PBE gives 4H-SiC (space group P63mc) (+2.4% biaxial strain in the (0001) plane, other dimensions held) an energy relative to the unstrained cell of 20.88 meV/atom and a mean in-plane stress, positive in tension of 12.69 GPa.
PBE predicts that MnTiP₂ (space group P3̄m1) has a density of states within about 0.2 eV of the Fermi level of 0.709 states/eV per atom, a mean Fermi velocity of 2.961 10⁵ m/s, a spin polarisation near the Fermi level of -17.08 % and a largest spin moment on one atom of 2.276 μB.
SCAN predicts that SrGeTeS₆ (space group P3̄1m) (remark: doubtful: it includes the strain energy of another functional's geometry) has an energy of formation of -0.39 eV per atom.
PBEsol gives Ru₂MoSi₆ (space group I4/mmm) an energy of formation of -0.42 eV per atom.
Tersoff (force field) predicts that GeSi₄ (space group R3̄m) (-1.5% biaxial strain in the (0001) plane) has a volume of 20.1 Å³ per atom.
PBE predicts that BaZrSn2O7 (space group Imma) has a mean electron mass of 0.30 electron masses.
PBEsol gives cubic perovskite caesium calcium bromide a calculated band gap of 4.39 eV.
PET-OMat-S+D3(BJ) (machine-learned potential) gives K₃CuCr₂O₈ (space group P3̄m1) an elastic constant C44 of 15.34 GPa, a Poisson's ratio (Hill average) of 0.305, a longitudinal speed of sound in a polycrystal of 4.845 km/s, a transverse speed of sound in a polycrystal of 2.565 km/s and an elastic Debye temperature of 349.0 K.